SiGeO4 (Cmmm), (010) surface, 12.4 Å film / LAK / EA: 5.37 eV
rutile-type ZnF<sub>2</sub> (110) surface, 13.6 Å film / PBEsol+D3 / EA: 4.77 eV